transition-state theory on rev-vdW-DF2//r2SCAN+rVV10 (no better than guessing on published processes) run on bare Mo(110) surface versus a methylated amorphous SiO2 surface used to model SiOCH, with 2.8 Si-CH3 and 1.4 OH per nm², initial uptake of bis(ethylcyclopentadienyl)ruthenium after the inhibitor butanal (100 Pa; a full layer wherever it stays), P_prec = 10 Pa (remark: this method missed its lab check on sticking probabilities; first steps on ideal surfaces, not a film's selectivity; one patch of a glass that a learned potential made; the limits are for a further step that takes 1 s or no time; the slab may have a lower form; this approach missed its lab check on selectivity; uptake on Mo(110) may be too high; uptake on SiOCH may be too high) finished: lower bound on log10 of the ratio of uptake rates, Mo(110) to SiOCH, at 150 °C = -15.2, upper limit of the common logarithm of the uptake rate on Mo(110) divided by that on SiOCH, 150 °C = -12.2